Calculations on an In atom (neighbours O at 2.06, 2.10, 2.10, 2.14 and 2.29 Å; nearest metal Ga at 3.06 Å; 5.05 Å from the defect) at an O vacancy (charge +1; the missing O was bonded to 4 In; nearest metals In at 2.2 Å, In at 2.3 Å, In at 2.5 Å, In at 2.7 Å and Ga at 3.3 Å) in amorphous multicomponent oxide with In, Ga and Zn cations in a mole ratio of 4:1:1 with DFT (r2SCAN) (remark: a learned potential made the glass; it may ionize in a larger cell; this form is never the stable one in HSE06) yield a net s spin on the atom (in its PAW sphere) of 0.006 electrons, a net p spin on the atom (in its PAW sphere) of 0.003 electrons and a net d spin on the atom (in its PAW sphere) of 0.000 electrons.